First-principles data

crystal  space group  case  functional  lattice constant a [Å]  mean dopant-site bond length (CN = 12) [Å]  ΔV_atom/V_atom [%]
AlCr3  Pm-3n, #223  In dopant on an Al site, with 25% indium  DFT (r2SCAN)  4.615  2.646  3.495